First-principles data

| Crystal | Space group | Case | Functional | Remark | Work function [eV] |
|---|---|---|---|---|---|
| TaSiP | - | thin (100)-oriented layer, ca. 8 Å thick, in the ordered crystal's own setting | DFT (r2SCAN) | - | 4.69 |
| TbScGe | I4/mmm | (100) surface plane, film thickness 8.4 Å | DFT (PBEsol) | - | 3.28 |
| Co3Ga4 | R-3m | (0001) surface plane, film thickness 12.8 Å | r2SCAN+rVV10 | - | 4.85 |
| VCr8 | I4/mmm | (100) surface plane, film thickness 12.7 Å | DFT (r2SCAN) | doubtful: a missing or small moment may come from starting with too little spin, or none | 4.33 |